Within DFT (LDA), RuNi [Pm-3m] is found to have an energy of formation of 0.30 eV/atom.

Within DFT-PBE, Cd3S2Te [P3m1] (under biaxial strain of -3% in the (0001) plane) (remark: without LO-TO splitting) is found to have a top optical phonon of 282 cm-1.

zinc-blende tin carbide [F-43m] was studied in DFT-r2SCAN, where its shear modulus (Hill average) equals 92.58 GPa, its Young's modulus (Hill average) equals 226.5 GPa, its elastic constant C11 equals 216.1 GPa, its elastic constant C12 equals 96.60 GPa and its elastic constant C44 equals 124.2 GPa.

Within GFN1-xTB (tight binding), AlB5N6 [Amm2] (under 3 GPa) is found to have a volume of 9.3 Å³/atom.

Within DFT-PBEsol, CrPtO2 [C2/m] is found to have a volume of 10.7 Å³/atom.

Within DFT-PBEsol, CdZn4O5 [I-4m2] is found to have an energy of formation of -1.38 eV/atom.

CsBiTi2O6 [P4/mmm] was studied in SCAN, where its hole mass (harmonic mean over directions) equals 1.679 m_e.

WMoC [Pnc2] (ε_[100] = +3%, uniaxial) was studied in MACE-MPA-0 (machine-learned potential), where its energy relative to the unstrained cell equals 11.36 meV/atom and its uniaxial stress, positive in tension equals 9.549 GPa.

Within SevenNet-0 (machine-learned potential), Mg2HfSiO6 [R3] is found to have a lowest optical phonon at the zone centre (negative if imaginary) of 165.3 cm⁻¹.

Within MS2, ST12 carbon (remark: doubtful: it includes the strain energy of another functional's geometry) is found to have an energy relative to the diamond structure of 886.3 meV/atom.

Within DFT-PBEsol, SiGe [Ama2] (ε_[010] = -1%, uniaxial) is found to have a lowest optical phonon at the zone centre (negative if imaginary) of 63.75 cm⁻¹.

Within MACE-MPA-0 (machine-learned potential), Ir4NiSi10 [I4/m] (remark: without LO-TO splitting) is found to have a top optical phonon of 360 cm-1.

LaScO3 [P3m1] was studied in r²SCAN+rVV10, where its hole mass (harmonic mean over directions) equals 1.984 m_e.

Within Tersoff (force field), GeSi15 [Amm2] (under biaxial strain of +1.5% in the (010) plane) is found to have a volume of 20.6 Å³/atom.

Within MACE-MPA-0+D3(BJ) (machine-learned potential), InGa2AlO6 [R3] (remark: without LO-TO splitting) is found to have a top optical phonon of 670 cm-1.

In2Ga2S3Se [Pm] was studied in DFT-PBE, where its mean electron mass equals 0.48 m_e.